We ran RPBE on diffusion of magnesium in bulk ruthenium (remark: the same calculation in r2SCAN missed its lab check) and found that its E$_m$(Mg_Ru–V_Ru) is 2.16 eV.